DFT results

Task: estimate the ωB97X-D3(BJ) result for gaseous TeCl(NHtBu) (name: (tert-butylamido)chlorotellurium).
Answer: stockholder (Hirshfeld) charge on Te 0.24 e, stockholder (Hirshfeld) charge on Cl -0.20 e and Hirshfeld group charge of t-BuNH -0.04 e

Q: What does ωB97X-D3(BJ) give for gaseous Te(NHMe)(NEtMe) (name: (ethylmethylamido)(methylamido)tellurium)?
A: The stockholder (Hirshfeld) charge on Te is 0.22 e, the Hirshfeld charge of the NHMe ligand is -0.11 e and the Hirshfeld charge of the ethylmethylamido group is -0.11 e.